First-principles data

We ran MACE-MPA-0 (machine-learned potential) on Na2PdZnO4 in P2/m and found that its formation energy is -1.27 eV per atom.
We ran RPA@r2SCAN on Sn2SiTe2SeS in Cm and found that its formation energy is -0.27 eV per atom.
We ran SevenNet-l3i5 (machine-learned potential) on Ru₂Ti₃ in P4/mmm, no. 123 and found that its formation energy is -0.62 eV per atom.
We ran PBEsol on Al₂In₆N₄AsP₃ in Cm, no. 8 and found that its formation energy is -0.10 eV per atom.
When SrCaMgPBi in Cmc2₁, no. 36 is calculated with SevenNet-l3i5 (machine-learned potential), the formation energy is -0.91 eV per atom.
We ran PBEsol on Ni₃Pt₂Fe₄Mn in P4mm, no. 99 and found that its formation energy is -0.06 eV per atom.
When CsFrTeCl₆ in F4̄3m, no. 216 is calculated with HSE06, the formation energy is -1.34 eV per atom.
When c-In₂O₃ is calculated with r2SCAN+D3(BJ)-ATM (remark: doubtful: it includes the strain energy of another functional's geometry), the formation energy is -1.88 eV per atom. In the lab, it shows a formation enthalpy of -930.9 kJ/mol (298 K).
We ran r²SCAN on GaCdCuS₃ in Cm, no. 8 and found that its formation energy is -0.72 eV per atom.
We ran rVV10 on CoTaTe₅ in Cmcm, no. 63 and found that its formation energy is -0.17 eV per atom.
When Si7C in I-42m is calculated with MACE-MPA-0 (machine-learned potential), the formation energy is 0.14 eV per atom.
When dehydroxylated pyrophyllite (Al₂Si₄O₁₁) is calculated with r2SCAN+D3(BJ), the formation energy is -3.13 eV per atom.
We ran PBEsol on Sn₃Pt₂PdSc₃ in P6̄2m, no. 189 and found that its formation energy is -1.01 eV per atom.
We ran r2SCAN+SOC on AuScBaSe₃ in P2₁/m, no. 11 (remark: doubtful: it includes the strain energy of another functional's geometry) and found that its formation energy is -1.61 eV per atom.
We ran HSE06 on Sc4FeGa3 in P4/mmm (remark: doubtful: it includes the strain energy of another functional's geometry) and found that its formation energy is -0.45 eV per atom.
When IrRh8 in I4/mmm is calculated with r²SCAN, the formation energy is -0.01 eV per atom.